DFT results

Cl-terminated Si(001)-(2×1), reaction PH3(g) + Cl* → PH2* + HCl(g) (exchange with a surface group; the two bonds swap partners) at a surface Si atom, 2.36 nm² cell by RPBE//r2SCAN+rVV10 (remark: not checked against measurements) -> reverse barrier (largest rise from a minimum to a saddle) 0.12 eV
Ru₂Al₃ (I4/mmm), substitutional Ta on the Al site (Ta_Al), the lowest of the inequivalent sites, rich limits set by the pure elements or spontaneous vacancies, ignoring other compounds by optB86b-vdW on r2SCAN geometries (remark: not checked against measurements) -> solution energy (Ru-rich, Ta from bulk Ta) -1.26 eV, solution energy (Al-rich, Ta from bulk Ta) -0.14 eV
clean Ru(0001), surface Ru atom (bonded to 9 Ru, and to Mo of the adsorbate; 0.1 Å below the adsorbate-free surface's top heavy atom) beside intact adsorbed Mo(NtBu)2(NMe2)2, coverage 0.63 per nm² by PBEsol ΔSCF on r2SCAN+rVV10 geometries (remark: its lab check passed, but had no case like this; partly dissociated, with a bond stretched by over 18%) -> core-level Ru 3d5/2 binding energy (from the Fermi level, calibrated to one measured line) 279.79 eV, core-level Ru 3d5/2 binding-energy shift (relative to the substrate's own line) -0.20 eV
clean Si-Co-Si trilayer-terminated CoSi₂(111), reacted RuO4 (split into O3Ru (on Co and Si) and O (on Co and Si)), coverage 0.91 per nm² by r2SCAN on r2SCAN+rVV10 geometries (remark: other products may be lower) -> work function with the adsorbate 5.64 eV